{"formula": "O vacancy plus added NH near the interface between amorphous HfO2 and the amorphous In3GaZn2O8 beneath it", "case": "0.5 Å deep in a-In3GaZn2O8, measured from interface 1", "xc": "HSE06", "remark": "one site in one model; a metastable level; the passivant doesn't stay bonded at the defect; includes a wider rearrangement of the stack; its depth differs with its charge; this method missed its lab check", "transition level above valence band of amorphous In3GaZn2O8 (+2/+1) [eV]": 1.25}
{"formula": "N replacing O near the interface of an amorphous Al2O3 layer on amorphous In3GaZn2O8", "case": "d = 0.1 Å from interface 1 into a-In3GaZn2O8, first shell 1 Al / 1 Ga / 1 In", "xc": "HSE06", "remark": "one site in one model; a metastable level; the glass itself may hold the carrier; includes a wider rearrangement of the stack; not converged with the cell's size; an unsure charge correction; its depth differs with its charge; this method missed its lab check", "transition level above valence band of amorphous In3GaZn2O8 (+4/-1) [eV]": 2.06}